{"compound": "PdAu4Cu3Sn4", "space_group": "C2/m, monoclinic", "system": "uniaxial strain ε = -0.8% along [010]", "method": "WC", "electronic DOS in a window of about ±0.4 eV centered on the Fermi energy [states/eV per atom]": 0.352}
{"compound": "V5B2Si", "space_group": "I4/mcm", "system": "+2% biaxial strain in the (001) plane", "method": "WC", "electronic DOS in a window of about ±0.4 eV centered on the Fermi energy [states/eV per atom]": 0.516}
{"compound": "Sn2SSe3", "space_group": "P-3m1", "system": "on the lattice of Mo2SSe3", "method": "DFT-PBE", "remark": "doubtful", "electronic DOS in a window of about ±0.4 eV centered on the Fermi energy [states/eV per atom]": 0.586}
{"compound": "Zr4SSeTe6", "space_group": "P3m1", "system": "on the lattice of Mo4SSeTe6", "method": "rev-vdW-DF2", "remark": "doubtful", "electronic DOS in a window of about ±0.4 eV centered on the Fermi energy [states/eV per atom]": 0.887}
{"compound": "Ta3Si3C5", "space_group": "Cm, monoclinic", "system": "(001)-plane biaxial strain: +3%", "method": "DFT-PBEsol", "electronic DOS in a window of about ±0.4 eV centered on the Fermi energy [states/eV per atom]": 0.226, "strain energy [meV per atom]": 30.11, "half-trace of the in-plane stress tensor (compression negative) [GPa]": 14.33}
{"compound": "Hf2Zr3TiN6", "space_group": "P3m1, trigonal", "system": "(0001)-plane biaxial strain: -2.4%", "method": "DFT-PBEsol", "electronic DOS in a window of about ±0.4 eV centered on the Fermi energy [states/eV per atom]": 0.324, "strain energy [meV per atom]": 20.15, "half-trace of the in-plane stress tensor (compression negative) [GPa]": -12.44}
{"compound": "NbSiC2", "space_group": "P3m1", "method": "DFT-r2SCAN", "electronic DOS in a window of about ±0.4 eV centered on the Fermi energy [states/eV per atom]": 0.201}
{"compound": "Sr4MgTi3O10", "space_group": "I4/mmm, tetragonal", "method": "DFT-PBE", "electronic DOS in a window of about ±0.4 eV centered on the Fermi energy [states/eV per atom]": 0.271, "spin polarization ratio near the Fermi energy [%]": 18.05, "largest local magnetic moment (spin contribution) [Bohr magnetons]": 0.380}